Simulation summary

compound  symmetry  method  remark  ΔH_f [eV per atom]
Si2CGe  P3m1  PET-OMat-S (machine-learned potential)  -  0.34
AlB5As6  Amm2  PBE+D3  -  0.48
CdZnSeTe  P3m1  SevenNet-l3i5 (machine-learned potential)  -  -0.50
ordered In0.5Ga0.5Se0.5Te0.5  Fmmm  PBE  -  -0.39
CSi11  C222  r²SCAN  -  0.64
CaZnO2  R-3m  LDA  doubtful: it includes the strain energy of another functional's geometry  -2.34
antiperovskite Cr3GaN  -  SCAN  -  -0.11
Tl2MnVF7  Imma  PBE+U  -  -2.76